First-principles data

Formula	Space group	System	Method	Thickness giving an optical density (OD) of 3 at a wavelength of 193 nm [nm]	Film refractive index at 193 nm	Im(ñ) of the film at 193 nm
Sc3Te2Se2	C2/m, no. 12	gap: HSE06	r2SCAN+rVV10, with independent particles	71	1.87	1.50
LaAuCd	P-62m, no. 189	gap: HSE06	r2SCAN, with independent particles	68	1.28	1.63
Ni6Si2B	P-62m, no. 189	gap: HSE06	r2SCAN, with independent particles	49	2.13	2.12
CaLa2C	P-3m1, no. 164	gap: HSE06	PBEsol, with independent particles	75	0.92	1.51
Y4RuIn3	P4/mmm, no. 123	gap: HSE06	r2SCAN, with independent particles	52	0.98	2.15
Zr2Ni	I4/mcm, no. 140	gap: HSE06	PBEsol, with independent particles	50	1.11	2.23
MgRhP	P21/c, no. 14	gap: HSE06	r2SCAN+rVV10, with independent particles	60	1.81	1.79
Hf2AsTe2	R-3m, no. 166	gap: HSE06	PBEsol, with independent particles	49	1.73	2.20
Ti2FeSi2	C2/m	gap: HSE06	r2SCAN, with independent particles	50	2.04	2.10
Fe3Se8	R-3, no. 148	gap: HSE06	r2SCAN, with independent particles	76	1.96	1.40
LaIrIn2	Cmcm, no. 63	gap: HSE06	r2SCAN, with independent particles	55	1.39	2.00
NbPt2	Immm	gap: HSE06	r2SCAN, with independent particles	48	1.46	2.28